{"compound": "Ca2MgAg4Al3", "space_group": "P-4m2", "system": "Mn substituting for Mg, 1 in 4", "method": "r²SCAN+rVV10", "mean density of states in a window of roughly ±0.4 eV centred on EF [states/eV per atom]": 0.482, "spin polarisation of the electronic states near the Fermi level [%]": -1.90, "total spin moment ms of the cell [Bohr magnetons]": 4.073, "largest on-site spin moment [Bohr magnetons]": 4.285}